Within r2SCAN meta-GGA, L12 CrPd3 (+0.8% (001) biaxial strain) is found to have a magnetization M of 0.00 Bohr magnetons per atom.
Within HSE06 hybrid DFT, epsilon-dititanium nitride (P4_2/mnm) (uniaxial [001] strain of -1.5%) is found to have a calculated band gap of 0.00 eV.
Mg6S3Se2Te (R3m) was studied in r2SCAN meta-GGA, where its E_f equals -1.46 eV/atom.
VRu8 (I4/mmm) (on the lattice of VNi8) was studied in DFT (PBEsol), where its DOS within ~0.2 eV of EF equals 0.807 states/eV per atom.